PET-OMat-S (machine-learned potential) predicts that ordered In0.8Al0.2P (Imm2, orthorhombic) (-0.8% biaxial strain parallel to (100)) has a strain energy E_s of 1.316 meV/atom and a mean in-plane stress σ_∥ (positive = tensile) of -1.049 GPa. GGA-PBEsol predicts that cubic aluminium fluoride (uniaxial strain ε = -1.5% along [001]) has a strain energy E_s of 2.999 meV/atom and a longitudinal stress in uniaxial tension (+) or compression (−) of -4.891 GPa. GGA-PBEsol predicts that ordered In0.5Ga0.5N (P3m1, trigonal) (uniaxial strain ε = -1% along [11-20]) has a strain energy E_s of 0.855 meV/atom and a longitudinal stress in uniaxial tension (+) or compression (−) of -1.981 GPa. r2SCAN meta-GGA gives ordered RuGe0.25Si0.75 (R3, rhombohedral) (+1.5% biaxial strain parallel to (0001)) a strain energy E_s of 7.852 meV/atom and a mean in-plane stress σ_∥ (positive = tensile) of 6.262 GPa. r2SCAN meta-GGA predicts that Ba1 Cl6 Sr2 (P-6, hexagonal) (-4.5% biaxial strain parallel to (0001)) has a strain energy E_s of 28.16 meV/atom and a mean in-plane stress σ_∥ (positive = tensile) of -3.878 GPa. rigid-ion Morse (force field) gives ordered Zr0.25Ti0.75O2 (P2/m, monoclinic) (-2% biaxial strain parallel to (010)) a strain energy E_s of 12.54 meV/atom and a mean in-plane stress σ_∥ (positive = tensile) of -9.361 GPa. PET-OMat-S (machine-learned potential) gives Co2 Ni1 Pt1 (Cmmm, orthorhombic) (uniaxial strain ε = -0.75% along [001]) a strain energy E_s of 0.635 meV/atom and a longitudinal stress in uniaxial tension (+) or compression (−) of -2.305 GPa. LAK gives Na1 S2 Yb1 (R-3m, rhombohedral) (uniaxial strain ε = +2% along [0001]) (remark: 4f levels left out) a strain energy E_s of 2.828 meV/atom and a longitudinal stress in uniaxial tension (+) or compression (−) of 1.569 GPa. PET-MAD-S 1.6 (machine-learned potential) predicts that ZnIn2Se4 (zinc indium selenide) (Aem2, orthorhombic) ((001) biaxial strain, ε_∥ = +2.4%, ε_⊥ = 0) has a strain energy E_s of 7.044 meV/atom and a mean in-plane stress σ_∥ (positive = tensile) of 1.621 GPa. GGA-PBE predicts that CoB (cobalt monoboride) (Pnma, orthorhombic) (uniaxial strain ε = +1.2% along [010]) has a strain energy E_s of 1.014 meV/atom and a longitudinal stress in uniaxial tension (+) or compression (−) of 3.949 GPa. GGA-PBE gives InGaAl2O6 (R3) (-1.6% biaxial strain in the (0001) plane) a strain energy E_s of 7.772 meV/atom and a mean in-plane stress σ_∥ (positive = tensile) of -7.496 GPa. MACE-MPA-0+D3(BJ) (machine-learned potential) predicts that AgNO3 (silver nitrate) (R3c, rhombohedral) (uniaxial strain ε = +1% along [0001]) (remark: doubtful: it relaxed to a cell whose proportions differ from the given one's by over 8%) has a strain energy E_s of 0.118 meV/atom and a longitudinal stress in uniaxial tension (+) or compression (−) of 0.296 GPa. PET-OMat-S (machine-learned potential) predicts that ordered MnS0.5Te0.5 (Pm, monoclinic) (under uniaxial strain of +1.5% in the [100] direction, other dimensions fixed) (remark: doubtful: it relaxed to a cell whose proportions differ from the given one's by over 8%) has a strain energy E_s of 0.668 meV/atom and a longitudinal stress in uniaxial tension (+) or compression (−) of 0.578 GPa. MACE-MPA-0 (machine-learned potential) gives ordered Sc0.5In0.5N (P3m1, trigonal) (+2.4% biaxial strain parallel to (0001)) a strain energy E_s of 10.19 meV/atom and a mean in-plane stress σ_∥ (positive = tensile) of 4.117 GPa. MACE-MPA-0 (machine-learned potential) predicts that InScO3 (P3m1) (+2.4% biaxial strain in the (11-20) plane, other dimensions held) has a strain energy E_s of 11.05 meV/atom and a mean in-plane stress σ_∥ (positive = tensile) of 5.515 GPa. r2SCAN meta-GGA predicts that cubic AlLaO3 (Pm-3m) (+2% uniaxial strain along [110]) has a strain energy E_s of 4.744 meV/atom and a longitudinal stress in uniaxial tension (+) or compression (−) of 6.903 GPa. PET-OMat-S (machine-learned potential) gives ordered PbZr0.5Ti0.5O3 (P4mm, tetragonal) ((001) biaxial strain, ε_∥ = -3%, ε_⊥ = 0) a strain energy E_s of 24.90 meV/atom and a mean in-plane stress σ_∥ (positive = tensile) of -9.998 GPa. r2SCAN meta-GGA predicts that wurtzite aluminum nitride (uniaxial strain ε = -3% along [11-20]) (remark: doubtful: it includes the strain energy of another functional's geometry) has a strain energy E_s of 5.700 meV/atom. MACE-MPA-0 (machine-learned potential) predicts that Ge1 Ni3 Pt1 Si3 (Pm, monoclinic) (+1.2% biaxial strain parallel to (001)) has a strain energy E_s of 2.546 meV/atom and a mean in-plane stress σ_∥ (positive = tensile) of 2.517 GPa. SevenNet-0 (machine-learned potential) predicts that Nb1 Ni1 Si1 (F-43m, cubic) (-0.75% biaxial strain parallel to (111)) has a strain energy E_s of 0.506 meV/atom and a mean in-plane stress σ_∥ (positive = tensile) of -0.678 GPa. SevenNet-l3i5+D3(BJ) (machine-learned potential) gives In6 S1 Se4 Te1 (Cm, monoclinic) (-1.2% biaxial strain parallel to (001)) a strain energy E_s of 1.235 meV/atom and a mean in-plane stress σ_∥ (positive = tensile) of -0.607 GPa. PET-OMat-S (machine-learned potential) gives ZrTi3Si3Ge (Pm) (+0.8% biaxial strain in the (001) plane) a strain energy E_s of 1.552 meV/atom and a mean in-plane stress σ_∥ (positive = tensile) of 1.915 GPa. r²SCAN+D3(BJ) gives TiMo3S8 (P-6m2) (-3% biaxial strain in the (0001) plane) a strain energy E_s of 30.00 meV/atom and a mean in-plane stress σ_∥ (positive = tensile) of -9.066 GPa. PET-OMat-S (machine-learned potential) predicts that C6 Ta5 V1 (P-3m1, trigonal) (under uniaxial strain of +3% in the [11-20] direction, other dimensions fixed) has a strain energy E_s of 15.30 meV/atom and a longitudinal stress in uniaxial tension (+) or compression (−) of 14.43 GPa.